DFT results

compound & symmetry & case & theory & remark & result \\
\hline
NiAuIn4 & P4/mmm & (101) surface, 3.7 Å film & r2SCAN meta-GGA & - & work function φ 4.05 eV \\
tetragonal Ta3IrRh2 & P4/mmm, #123 & neutral tantalum vacancy (next to 8 Rh and 4 Ta), 24-atom cell & r2SCAN meta-GGA & - & density of states N(E) averaged over approximately EF ± 0.4 eV 0.694 states/eV per atom \\
trigonal HfTa5N6 & P-3m1, #164 & neutral interstitial nitrogen, 48-atom cell, from the pure elements & HSE06 hybrid DFT & doubtful: it includes the strain energy of another functional's geometry & E_f 3.20 eV \\
rhombohedral B6C & R-3m, #166 & substitutional gallium impurity at the boron site (next to 1 C), 1 in 48 & r²SCAN+SOC & - & ΔE_sub 3.62 eV \\
orthorhombic iron monoboride & Cmcm, #63 & substitutional antimony impurity at the iron site, 1 in 12 & r2SCAN meta-GGA & - & lattice constant a 2.978 Å; b 7.680 Å; unit-cell parameter c 2.967 Å; mean dopant-site bond length (CN = 7) 2.354 Å \\
monoclinic Ga2Al5SiP2Sb6 & Cm, #8 & close pair & r2SCAN meta-GGA & doubtful: the reference from which the result counts may be unsound & E(pair) − E(isolated defects) -0.352 eV \\
RbPbTlBr6 & P312 & (11-20) surface, 3.8 Å film & HSE06 hybrid DFT & - & VBM depth below vacuum 7.22 eV \\
orthorhombic Cs2LiSb(010) & Cmcm, #63 & 21.8 Å film & HSE06 hybrid DFT & - & calculated Eg (direct) 0.629 eV \\
monoclinic Sc5AsSe5(100) & C2/m, #12 & 11.4 Å film & HSE06 hybrid DFT & - & work function φ 3.59 eV \\
rhombohedral Ta2Mo3 & R-3m, #166 & - & PET-OMat-S (machine-learned potential) & - & second-order elastic constant C44 103.7 GPa; isotropic Poisson ratio (VRH) 0.330; longitudinal wave velocity of the polycrystalline aggregate 5.186 km/s; aggregate shear-wave velocity VS 2.615 km/s; Debye temperature derived from elastic moduli 341.8 K \\
monoclinic PtNi3Si4 & P2_1/m, #11 & - & DFT (PBEsol) & - & volume per atom 12.6 A^3/atom \\
tetragonal MgNi4As2(001) & P4_2/mnm, #136 & 5.5 Å film & r2SCAN meta-GGA & - & work function φ 4.48 eV \\
tetragonal BaIr2BP & I4mm, #107 & neutral boron-on-phosphorus antisite defect, 25-atom cell & HSE06 hybrid DFT & - & density of states N(E) averaged over approximately EF ± 0.4 eV 0.182 states/eV per atom \\
Sr3Ni3Ga4 & R3m & (11-20) surface, 5.1 Å film & HSE06 hybrid DFT & - & density of states N(E) averaged over approximately EF ± 0.2 eV 0.603 states/eV per atom \\
orthorhombic Y6Co2Zn & Immm, #71 & substitutional iron impurity at the cobalt site (9-fold site), 1 in 8 & vdW-DF2 & - & density of states N(E) averaged over approximately EF ± 0.4 eV 1.071 states/eV per atom; near-EF spin polarization -6.20 %; total spin moment ms of the cell 1.492 μB; maximum spin magnetic moment on a single atom 1.589 μB \\
CdMn2Br6 & C2/m & sheet, 2 layers & PBEsol+DMFT & - & largest local d moment surviving at long times in the paramagnet 4.872 μB; largest instantaneous d-shell moment m_inst 4.885 μB \\